Calculated properties

| Formula | Space group | System | Functional | Remark | Result | lab value |
|---|---|---|---|---|---|---|
| TiSiGe (100) | Fdd2, orthorhombic | 6.1 Å film | DFT-PBEsol | - | mean NN distance 2.509 Å; slab thickness between the outermost nuclei 5.109 Å; minimum interatomic distance 2.464 Å | - |
| TiMo3N4 | P-6m2, hexagonal | under +1.5% of biaxial strain in the (0001) plane | DFT-PBE | - | density of states N(E) averaged over approximately E_F ± 0.4 eV 0.482 states/eV per atom | - |
| PtTe | R-3m, rhombohedral | neutral vacant Te site (Va_Te), 28-atom cell, Te-rich | DFT-PBEsol | - | formation enthalpy 2.38 eV | - |
| TaVNb2O10 | Cm, monoclinic | - | DFT-r2SCAN | doubtful: the cell and its end members may not have kept one structure | mixing enthalpy with respect to C2/m TaNbO5 and C2/m VNbO5 19.50 meV per atom | - |
| B2 AuMg (110) | Pm-3m, cubic | 9.2 Å film | DFT-PBEsol | - | mean NN distance 2.776 Å; slab thickness between the outermost nuclei 6.954 Å; minimum interatomic distance 2.742 Å | - |
| AuSn4 | C2/c, monoclinic | neutral H at an interstitial site (H_i), 30-atom cell, from the pure elements | PET-OMAD-S (machine-learned potential) | - | formation enthalpy 0.68 eV | - |
| β-Si3N4 (0001) | - | 7.3 Å film | WC | - | surface energy γ 3.00 J m⁻² | Si3N4 (phase not stated): mean surface energy = 1.8 J/m² (clean powder) |
| KSnAs | - | (10-10) surface slab, about 7 Å thick | WC | - | calculated min. direct gap 0.647 eV | - |
| ordered Sn0.25Si1.25Ge0.5C | P3m1, trigonal | neutral Si-on-Ge antisite defect (Si_Ge) (3-fold site), 36-atom cell | DFT-r2SCAN | - | density of states N(E) averaged over approximately E_F ± 0.4 eV 0.145 states/eV per atom | - |
| fcc In (110) | - | 10.1 Å film | DFT-PBE | - | mean NN distance 3.225 Å; slab thickness between the outermost nuclei 7.944 Å; minimum interatomic distance 3.225 Å | - |
| ordered Cd0.5Zn0.5Se0.5Te0.5 (11-20) | R3m, rhombohedral | 4.4 Å film | DFT-PBE | - | surface energy γ 0.19 J m⁻² | - |
| ordered Sn0.5Si0.5O2 | Cmmm, orthorhombic | neutral vacant O site (Va_O) (3-fold site), 24-atom cell, from the pure elements | PBE+D3 | doubtful: it includes the strain energy of another functional's geometry | formation enthalpy 3.34 eV | - |
| LaAlO3 | Imma, orthorhombic | Bi incorporated on the La sublattice (Bi_La), 1 in 8 | PET-OMat-S+D3(BJ) (machine-learned potential) | - | ΔE_sub 6.30 eV | - |
| Sb2Se3 | - | sheet | HSE03 | - | conduction band minimum below the vacuum level 4.61 eV | - |
| L12 Pt3Zn | Pm-3m | (111) surface, 11.2 Å film | DFT-PBEsol | - | density of states N(E) averaged over approximately E_F ± 0.2 eV 0.879 states/eV per atom | - |
| GeSi4 | C2/m | (100) surface, 5.6 Å film, hydrogen-capped | DFT (LDA) | - | ionization energy 5.14 eV | - |
| Fe3Co2 | R-3m, rhombohedral | - | DFT-PBE | - | density of states N(E) averaged over approximately E_F ± 0.2 eV 0.753 states/eV per atom; spin polarisation near the Fermi level -57.53 %; largest local spin magnetic moment μ_spin 2.631 μ_B | - |
| TiZrCN (110) | P4/mmm, tetragonal | 6.7 Å film | DFT (LDA) | - | density of states N(E) averaged over approximately E_F ± 0.2 eV 0.307 states/eV per atom | - |
| ordered HfSiSe0.5S0.5 | P4mm, tetragonal | C incorporated on the S sublattice (C_S), 1 in 4 | rev-vdW-DF2 | doubtful: it includes the strain energy of another functional's geometry | ΔE_sub 3.81 eV | - |
| HfZrSiN4 | I212121, orthorhombic | - | DFT-PBEsol | - | harmonic mean of the directional hole effective masses 0.988 m₀ | - |
| Co (111) | Fm-3m, cubic | 10.0 Å film | DFT-PBEsol | - | surface energy γ 2.51 J m⁻² | Co (Fm-3m): mean surface energy = 2.282 J/m² (high temperature, near melting point) |
| tetragonal perovskite SrZrO3 | - | - | PBEsol+U | - | relative permittivity ε_r (electronic contribution, averaged over directions) 4.672; mean long-wavelength refractive index 2.162; refractive index difference n_e − n_o 0.031 | - |
| ordered Sn2.5Ge0.5C2 (11-20) | R3m, rhombohedral | 3.7 Å film | DFT (LDA) | - | ionization energy 5.16 eV | - |
| VMo3Co4Si4 | P-43m, cubic | - | PET-OMat-S (machine-learned potential) | - | ΔH_f -0.30 eV atom⁻¹ | - |